When a neutral Ni vacancy (next to 4 Co and 8 Ni) in FeCoNi6 (P4/mmm) (32-atom supercell) is calculated with PBEsol, the mean outward relaxation of the nearest neighbours around the defect is -0.028 Å and the largest displacement magnitude among host-lattice atoms is 0.040 Å. We ran PBEsol on the (10-10) surface of NiAs-type SnCu (P63/mmc) (7.1 Å film) and found that its WF is 4.28 eV. When the (10-10) RbZnBr3 surface (P63/mmc) (6.4 Å thin film) is calculated with PBEsol, the mean nearest-neighbour distance is 2.752 Å, the film thickness (nucleus to nucleus) is 4.010 Å and the separation of the closest pair of atoms is 2.550 Å. We ran LDA on the (11-20) surface of δ-AuSn (P63/mmc) (8.6 Å film) and found that its mean nearest-neighbour distance is 2.775 Å, its film thickness (nucleus to nucleus) is 6.497 Å and its separation of the closest pair of atoms is 2.756 Å. We ran LDA on a 2D form of WSSe (P-3m1) (2-layer) (remark: doubtful) and found that its CBM depth below vacuum is 3.62 eV. When the (11-20) trigonal magnesium bismuthide surface (9.4 Å thin film) is calculated with SCAN, the CBM depth below vacuum is 4.14 eV. When a neutral N interstitial in Hf2CO (R-3m) (28-atom cell, from the pure elements) is calculated with PBEsol (remark: doubtful), the formation energy E_f is -1.24 eV. When a 2D form of PbCdTe2 (R3m) (1L nanosheet) is calculated with PBE+D3(BJ), the cleaving energy is 0.33 J m⁻². We ran r2SCAN on AuBe5-type ZrNi5 (F-43m) and found that its highest spin magnetic moment among all atomic sites is 0.670 μB. We ran PBEsol on neutral Cu in an interstitial position in GaBP2 (R3m) (28-atom supercell under +1% (0001) biaxial strain ({111} of the parent cubic lattice)) (remark: doubtful) and found that its net spin magnetic moment per cell is 0.002 μB and its highest spin magnetic moment among all atomic sites is 0.000 μB. We ran MACE-MPA-0+D3(BJ) (machine-learned potential) on ScAlSe3 (P3m1) and found that its lowest zone-center optical phonon frequency (negative if imaginary) is 55.66 cm^-1. When Bi substituting for Ge (next to 1 Ge and 3 Sn) in SnGe3 (R3m) (1 in 21) is calculated with PBEsol, the density of electronic states g(E) within roughly 0.4 eV on either side of the Fermi level is 0.151 states/eV per atom. We ran revPBE on TiHf2NbO8 (Pmmm) (remark: doubtful) and found that its density of electronic states g(E) within roughly 0.4 eV on either side of the Fermi level is 0.274 states/eV per atom and its spin polarisation near the Fermi level is 38.48 %. When PtBi2 (I4/mmm) is calculated with PBE, the density of electronic states g(E) within roughly 0.2 eV on either side of the Fermi level is 0.436 states/eV per atom and the avg. Fermi velocity vF is 7.560 10⁵ m/s. We ran r2SCAN on a neutral Ir vacancy in iridium oxide (IrO2) (P42/mnm) (24-atom supercell) and found that its density of electronic states g(E) within roughly 0.4 eV on either side of the Fermi level is 0.530 states/eV per atom. We ran PET-MAD-S 1.6+D3(BJ) (machine-learned potential) on BiSbS2I2 (Pmc21) and found that its atomic volume is 30.5 Å^3/atom.